compound & symmetry & case & theory & remark & result \\
\hline
TiZrPb$_2$O$_6$ & No. 160 & Ti-site Be & r²SCAN & this charge state isn't settled & shortest Be–O bond length, q = -1 1.57 Å; off-centre displacement of the Be atom at charge -1 0.84 Å; shortest Be–O bond length, q = -2 1.58 Å; off-centre displacement of the Be atom at charge -2 0.82 Å \\
ceria (CeO$_2$) & - & Ce-site Be & HSE & - & shortest Be–O bond length, q = +4 1.56 Å; off-centre displacement of the Be atom at charge +4 1.07 Å; shortest Be–O bond length, q = +3 1.60 Å; off-centre displacement of the Be atom at charge +3 1.03 Å; shortest Be–O bond length, q = +2 1.63 Å; off-centre displacement of the Be atom at charge +2 0.97 Å \\
alpha-quartz GeO2 & P3121 & Be on Ge's site & r²SCAN & - & shortest Be–O bond length, q = +3 1.56 Å; off-centre displacement of the Be atom at charge +3 2.46 Å; shortest Be–O bond length, q = +2 1.45 Å; off-centre displacement of the Be atom at charge +2 0.71 Å; shortest Be–O bond length, q = -1 1.58 Å; off-centre displacement of the Be atom at charge -1 0.14 Å \\